| formula | symmetry | method | cell volume per atom [A^3/atom] |
|---|---|---|---|
| NbSiC2 | #186 | GGA-PBE | 12.4 |